First-principles data

| compound | space group | theory | result |
|---|---|---|---|
| tetragonal LaCoIrSn2 | P4/nmm | r²SCAN | E_form -0.5 eV atom⁻¹ |
| triclinic C20H34N4O8Pd | P-1 | r²SCAN+rVV10 | number of 2p electrons per carbon atom in filled states 2.9; occupied C 2p band centre relative to the VBM -4.75 eV; number of 2p electrons per oxygen atom in filled states 4.5; occupied O 2p band centre relative to the VBM -3.94 eV |